First-principles data

PET-OMat-S (machine-learned potential) predicts that Si2Ta2Ti (P4/mbm) has a softest optical mode frequency at q = 0 (negative if unstable) of 96.99 1/cm.
MACE-MPA-0 (machine-learned potential) gives In incorporated on the Al sublattice (site 3 of 3) in Ag3Al4Ba2Sn (C222) (on 1 of 12 sublattice sites) an energy of substitution of -0.18 eV.
DD-PBE0 gives Li2ThTl2S4 (C2/m) a calculated max. energy gap near EF of 2.830 eV and a calculated HOMO-LUMO energy gap ΔEHL of 2.830 eV.
r2SCAN predicts that the (11-20) surface of Y2SnC (R-3m) (7.2 Å film) has an average nearest-neighbor distance of 2.514 Å, a film thickness measured between the outermost atomic centers of 5.308 Å and a separation of the closest pair of atoms of 2.279 Å.
PBEsol predicts that CoZnSn (Ama2) has a Debye characteristic temperature from elastic data of 320.9 K.
PBEsol gives a neutral Ag-on-Y antisite in Y3Pd3Ag2 (P63/mcm) (32-atom cell, from the pure elements) a defect formation enthalpy ΔHf of 1.37 eV.
r2SCAN gives the (10-10) surface of AgCuNiSn (R-3m) (5.0 Å film) an E_vac − EF of 4.42 eV.
PBEsol gives the (11-20) facet of Ag2Al2Co (R3m) (d_slab = 4.2 Å) a surface formation energy of 1.37 J/m2.